First-principles data

tetragonal HfSrO$_{3}$, -1.5% [110] uniaxial strain by DFT-HSE06 (remark: doubtful) -> hole mass (harmonic mean over directions) 1.973 m_e
SrCrPO2 in P4/mmm, at 4 GPa by mBEEF -> calculated band gap 0.00 eV
intermetallic Ni$_{3}$Pt in No. 194 by DFT-PBEsol -> density of states within about 0.2 eV of the Fermi level 1.794 states/eV per atom, spin polarisation near the Fermi level -75.08 %, largest spin moment on one atom 0.686 μB, orbital moment of the most magnetic element 0.020 μB
CdSnSeTe in No. 186, in the SnZnSeTe lattice by rev-vdW-DF2 (remark: doubtful: the gap is so narrow that the bands may be inverted) -> electron effective mass 0.27 m_e